Simulation summary

With r²SCAN+rVV10 and r²SCAN, we obtain for the lanthanum gallium selenide LaGaSe2 (space group #6) (remark: signs depend on the cell's orientation) a piezoelectric charge constant (d31) of -2.4 pC/N, a piezoelectric charge constant (d32) of -1.4 pC/N, a piezoelectric charge constant (d33) of 3.8 pC/N and a piezoelectric charge constant (d35) of -0.6 pC/N.
With DFT (r2SCAN), we obtain for VNa3OS3 (space group #36) (remark: signs depend on the cell's orientation) a piezoelectric charge constant (d15) of 4.4 pC/N, a piezoelectric charge constant (d24) of 10.4 pC/N, a piezoelectric charge constant (d31) of 2.9 pC/N, a piezoelectric charge constant (d32) of 2.7 pC/N and a piezoelectric charge constant (d33) of -6.3 pC/N.
Calculations on TlIO3 (space group #160) with DFT (r2SCAN) (remark: signs depend on the cell's orientation) yield a piezoelectric charge constant (d15) of 77.7 pC/N, a piezoelectric charge constant (d22) of 18.4 pC/N, a piezoelectric charge constant (d31) of -5.8 pC/N and a piezoelectric charge constant (d33) of 58.3 pC/N.
With r²SCAN+rVV10 and r²SCAN, we obtain for GaPTeSe3 (space group #1) (remark: signs depend on the cell's orientation) a piezoelectric charge constant (d11) of 4.5 pC/N, a piezoelectric charge constant (d12) of 0.4 pC/N, a piezoelectric charge constant (d13) of -3.6 pC/N, a piezoelectric charge constant (d14) of 4.4 pC/N, a piezoelectric charge constant (d15) of 4.9 pC/N and a piezoelectric charge constant (d16) of -0.7 pC/N.
Calculations on the mercury cadmium sulfide HgCd4S5 (space group #160) with r²SCAN+rVV10 and r²SCAN (remark: signs depend on the cell's orientation) yield a piezoelectric charge constant (d15) of -10.0 pC/N, a piezoelectric charge constant (d22) of -7.7 pC/N, a piezoelectric charge constant (d31) of -4.7 pC/N and a piezoelectric charge constant (d33) of 9.4 pC/N.
With r²SCAN+rVV10 and r²SCAN, we obtain for the scandium indium telluride ScInTe3 (space group #36) (remark: signs depend on the cell's orientation) a piezoelectric charge constant (d15) of 6.5 pC/N, a piezoelectric charge constant (d24) of 8.5 pC/N, a piezoelectric charge constant (d31) of 4.5 pC/N, a piezoelectric charge constant (d32) of -0.5 pC/N and a piezoelectric charge constant (d33) of 1.4 pC/N.
Calculations on betaII-ZnLi2SiO4 with DFT (r2SCAN) (remark: signs depend on the cell's orientation) yield a piezoelectric charge constant (d15) of 6.2 pC/N, a piezoelectric charge constant (d24) of 6.4 pC/N, a piezoelectric charge constant (d31) of 2.5 pC/N, a piezoelectric charge constant (d32) of 4.0 pC/N and a piezoelectric charge constant (d33) of -6.6 pC/N.
With r²SCAN+rVV10 and r²SCAN, we obtain for Ba5OS4 (space group #79) (remark: signs depend on the cell's orientation) a piezoelectric charge constant (d14) of -1.2 pC/N, a piezoelectric charge constant (d15) of 0.9 pC/N, a piezoelectric charge constant (d31) of -1.3 pC/N and a piezoelectric charge constant (d33) of 6.0 pC/N.
With DFT (r2SCAN), we obtain for BaGaSnH (space group P3m1) (remark: signs depend on the cell's orientation) a piezoelectric charge constant (d15) of 9.1 pC/N, a piezoelectric charge constant (d22) of -0.6 pC/N, a piezoelectric charge constant (d31) of -3.8 pC/N and a piezoelectric charge constant (d33) of 11.1 pC/N.
With DFT (r2SCAN), we obtain for LaBi3Ti3O12 (space group Pc) (remark: signs depend on the cell's orientation) a piezoelectric charge constant (d31) of 2.5 pC/N, a piezoelectric charge constant (d32) of 12.8 pC/N, a piezoelectric charge constant (d33) of 22.5 pC/N and a piezoelectric charge constant (d35) of -8.2 pC/N.
Calculations on Ruddlesden-Popper Ti2Ca3O7 with DFT (r2SCAN) (remark: signs depend on the cell's orientation) yield a piezoelectric charge constant (d15) of -0.5 pC/N, a piezoelectric charge constant (d24) of 41.7 pC/N, a piezoelectric charge constant (d31) of -14.8 pC/N, a piezoelectric charge constant (d32) of 5.7 pC/N and a piezoelectric charge constant (d33) of 25.0 pC/N.
With r²SCAN+rVV10 and r²SCAN, we obtain for the aluminum telluride Al2Te3 (space group #9) (remark: signs depend on the cell's orientation) a piezoelectric charge constant (d31) of -0.7 pC/N, a piezoelectric charge constant (d32) of -0.4 pC/N, a piezoelectric charge constant (d33) of -0.2 pC/N and a piezoelectric charge constant (d35) of 0.3 pC/N.
Calculations on Nb2Si2O12S (space group #9) with DFT (r2SCAN) (remark: signs depend on the cell's orientation) yield a piezoelectric charge constant (d11) of 2.2 pC/N, a piezoelectric charge constant (d12) of 0.0 pC/N, a piezoelectric charge constant (d13) of -2.4 pC/N, a piezoelectric charge constant (d15) of -0.9 pC/N, a piezoelectric charge constant (d24) of 4.8 pC/N and a piezoelectric charge constant (d26) of 2.4 pC/N.
With r²SCAN and PBEsol+U, we obtain for the bismuth ruthenium oxide BiRuO4 (space group #7) (remark: signs depend on the cell's orientation) a piezoelectric charge constant (d31) of 19.3 pC/N, a piezoelectric charge constant (d32) of -11.1 pC/N, a piezoelectric charge constant (d33) of 2.2 pC/N and a piezoelectric charge constant (d35) of -31.2 pC/N.
With r²SCAN and HSE06, we obtain for the magnesium chromium tin selenide MgCr2SnSe6 (space group #146) (remark: signs depend on the cell's orientation) a piezoelectric charge constant (d11) of 0.9 pC/N, a piezoelectric charge constant (d14) of 1.5 pC/N, a piezoelectric charge constant (d15) of -0.9 pC/N, a piezoelectric charge constant (d22) of -2.1 pC/N, a piezoelectric charge constant (d31) of -1.3 pC/N and a piezoelectric charge constant (d33) of 4.3 pC/N.
With DFT (r2SCAN), we obtain for β-LiNaSO4 (space group #159) (remark: signs depend on the cell's orientation) a piezoelectric charge constant (d11) of -2.1 pC/N, a piezoelectric charge constant (d15) of -0.1 pC/N, a piezoelectric charge constant (d31) of 0.0 pC/N and a piezoelectric charge constant (d33) of -1.0 pC/N. Experiment gives it a piezoelectric coefficient d31 of 0.01 pC/N and a piezoelectric coefficient d33 of 0.3 pC/N.
Calculations on the strontium calcium vanadium oxide SrCa3V4O12 (space group #6) with r²SCAN+U and HSE06 (remark: signs depend on the cell's orientation) yield a piezoelectric charge constant (d31) of 7.0 pC/N, a piezoelectric charge constant (d32) of -4.9 pC/N, a piezoelectric charge constant (d33) of 0.4 pC/N and a piezoelectric charge constant (d35) of -1.5 pC/N.
With r²SCAN+rVV10 and r²SCAN, we obtain for BaCaAs2 (space group P-6m2) (remark: signs depend on the cell's orientation) a piezoelectric charge constant (d22) of -1.4 pC/N.
Calculations on Ba4CaCu2O6(CO3) (space group Amm2) with DFT (r2SCAN) (remark: Its Cu is formally divalent, but has no moment here. Opposed spins weren't tried, and may lie lower and have a far wider gap, so this state and its values may be false; signs depend on the cell's orientation) yield a piezoelectric charge constant (d15) of 0.2 pC/N, a piezoelectric charge constant (d24) of -0.2 pC/N, a piezoelectric charge constant (d31) of 0.5 pC/N, a piezoelectric charge constant (d32) of 0.6 pC/N and a piezoelectric charge constant (d33) of 0.8 pC/N.
Calculations on Al2MgCa4Si3O14 (space group #1) with DFT (r2SCAN) (remark: signs depend on the cell's orientation) yield a piezoelectric charge constant (d11) of -0.9 pC/N, a piezoelectric charge constant (d12) of 0.6 pC/N, a piezoelectric charge constant (d13) of 0.4 pC/N, a piezoelectric charge constant (d14) of -2.8 pC/N, a piezoelectric charge constant (d15) of 1.2 pC/N and a piezoelectric charge constant (d16) of -0.7 pC/N.
Calculations on Zn2NF (space group #122) with DFT (r2SCAN) (remark: signs depend on the cell's orientation) yield a piezoelectric charge constant (d14) of 2.0 pC/N and a piezoelectric charge constant (d36) of 3.5 pC/N.
Calculations on the barium strontium palladium fluoride BaSrPdF6 (space group #41) with DFT (r2SCAN) (remark: signs depend on the cell's orientation) yield a piezoelectric charge constant (d15) of -4.2 pC/N, a piezoelectric charge constant (d24) of -3.9 pC/N, a piezoelectric charge constant (d31) of 0.4 pC/N, a piezoelectric charge constant (d32) of 0.4 pC/N and a piezoelectric charge constant (d33) of -0.4 pC/N.
With r²SCAN+rVV10 and r²SCAN, we obtain for In5As3S3 (space group #25) (remark: signs depend on the cell's orientation) a piezoelectric charge constant (d15) of -8.5 pC/N, a piezoelectric charge constant (d24) of -19.5 pC/N, a piezoelectric charge constant (d31) of 0.5 pC/N, a piezoelectric charge constant (d32) of -0.9 pC/N and a piezoelectric charge constant (d33) of 0.6 pC/N.
Calculations on the zinc indium oxide Zn3In2O6 (space group #160) with DFT (r2SCAN) (remark: signs depend on the cell's orientation) yield a piezoelectric charge constant (d15) of -0.7 pC/N, a piezoelectric charge constant (d22) of -0.7 pC/N, a piezoelectric charge constant (d31) of -0.5 pC/N and a piezoelectric charge constant (d33) of 3.8 pC/N.